{"formula": "4H-SiC(0001), with one OH on each top Si atom", "case": "ordered monolayer of the aminosilane C14H16F17NSi (O-H* + R-SiMe2(NMe2) → O-SiMe2R* + HNMe2, R = 1H,1H,2H,2H-perfluorodecyl), 2.04 molecules per nm², 1 per cell", "xc": "rev-vdW-DF2", "remark": "this kind of calculation missed its lab check; on the hexagonally stacked one of this polytype's two terraces; such tilts were far too large; the reference surface relaxed to a lower form", "θ_tilt of the chains (vs surface normal) [degrees]": 55}
{"formula": "clean Ag(111)", "case": "ordered monolayer of the sulfonic acid C10H5F17O3S (R-SO3H → RSO3* + ½ H2, R = 1H,1H,2H,2H-perfluorodecyl), 2.78 molecules per nm², 1 per cell", "xc": "rev-vdW-DF2", "remark": "this kind of calculation missed its lab check; such tilts were far too large", "θ_tilt of the chains (vs surface normal) [degrees]": 48}
{"formula": "bare Pt(111)", "case": "ordered monolayer of the amine C18H39N (R-NH2 → RNH2*, R = octadecyl), 5 molecules per nm², 1 per cell", "xc": "rev-vdW-DF2", "remark": "this kind of calculation missed its lab check; such tilts were far too large", "θ_tilt of the chains (vs surface normal) [degrees]": 33}
{"formula": "clean Al(111)", "case": "ordered monolayer of the carboxylic acid C12H22O2 (R-COOH → RCOO* + ½ H2, R = undec-10-enyl), 3.63 molecules per nm², 1 per cell", "xc": "rev-vdW-DF2", "remark": "this kind of calculation missed its lab check; such tilts were far too large", "θ_tilt of the chains (vs surface normal) [degrees]": 52}
{"formula": "bare tetragonal SrTiO3(001), TiO2-ended", "case": "ordered monolayer of the phosphonic acid C18H39O3P (R-PO(OH)2 → RPO3H* + H*, R = octadecyl, H* on a surface anion), 3.3 molecules per nm², 1 per cell", "xc": "rev-vdW-DF2", "remark": "this kind of calculation missed its lab check; such tilts were far too large", "θ_tilt of the chains (vs surface normal) [degrees]": 55}
{"formula": "clean Co(0001)", "case": "ordered monolayer of the carboxylic acid C19H38O2 (R-COOH → RCOO* + ½ H2, R = octadecyl), 4.76 molecules per nm², 1 per cell", "xc": "rev-vdW-DF2", "remark": "this kind of calculation missed its lab check; such tilts were far too large", "θ_tilt of the chains (vs surface normal) [degrees]": 35}
{"formula": "clean Ta(110)", "case": "ordered monolayer of the thiol C18H38S (R-SH → RS* + ½ H2, R = octadecyl), 4.35 molecules per nm², 1 per cell", "xc": "rev-vdW-DF2", "remark": "this kind of calculation missed its lab check; such tilts were far too large", "θ_tilt of the chains (vs surface normal) [degrees]": 37}
{"formula": "clean Mo(110)", "case": "ordered monolayer of the sulfonic acid C10H5F17O3S (R-SO3H → RSO3* + ½ H2, R = 1H,1H,2H,2H-perfluorodecyl), 3.58 molecules per nm², 1 per cell", "xc": "rev-vdW-DF2", "remark": "this kind of calculation missed its lab check; such tilts were far too large", "θ_tilt of the chains (vs surface normal) [degrees]": 26}